Calculated properties

RPBE on rescaled r²SCAN geometries predicts that He hopping between interstitial positions in tungsten carbide (WC) in P-6m2 (remark: not checked against measurements) has a migration energy Em along [001] excluding zero-point energy of 0.87 eV and an Em along [001] (incl. r2SCAN ZPE) of 0.87 eV.
r²SCAN+rVV10 on rescaled r²SCAN geometries predicts that F hopping between interstitial positions in niobium mononitride (NbN) in P-6m2 (remark: not checked against measurements) has a migration energy Em along [001] excluding zero-point energy of 3.08 eV and an Em along [001] (incl. r2SCAN ZPE) of 3.04 eV.
r2SCAN meta-GGA predicts that S migration by the interstitial mechanism in Ti2N in P42/mnm (at rest S takes a site of N and pushes that atom out) (remark: not checked against measurements; the lowest interstitial has a host atom off its site, which may take a high barrier to reach; in the undisturbed crystal it would dissolve less, bind to vacancies more strongly and perhaps move faster; reaching this path from the most stable site may cost more) has a migration energy Em along [001] excluding zero-point energy of 0.67 eV and a ZPE-corrected diffusion barrier along [001] of 0.65 eV.
RPBE on rescaled r²SCAN geometries predicts that B hopping between interstitial positions in Ta4N5 in I4/m (remark: not checked against measurements; one hop wasn't confirmed by a DFT saddle, so a barrier may be higher; a lower path may have been missed) has a migration energy Em along [001] excluding zero-point energy of 2.09 eV and an Em along [001] (incl. r2SCAN ZPE) of 2.08 eV.
RPBE on rescaled r²SCAN geometries gives S hopping between interstitial positions in tantalum mononitride (TaN) in P-62m (at the energy minimum S displaces one N atom and sits on its lattice site) (remark: not checked against measurements; the small cell strains the interstitial, raising its energy; the small cell strains the saddle, raising its energy; a lower path may have been missed) a migration energy Em along [001] excluding zero-point energy of 4.23 eV and an Em along [001] (incl. r2SCAN ZPE) of 4.20 eV.
r2SCAN meta-GGA gives Cl hopping between interstitial positions in ruthenium(IV) oxide (RuO2) in P4_2/mnm (at the energy minimum Cl displaces one O atom and sits on its lattice site) (remark: not checked against measurements; run without spin, though r2SCAN would give the crystal moments; an unconverged hop may be higher; reaching this path from the most stable site may cost more) a migration energy Em along [001] excluding zero-point energy of 0.99 eV and a ZPE-corrected diffusion barrier along [001] of 0.97 eV.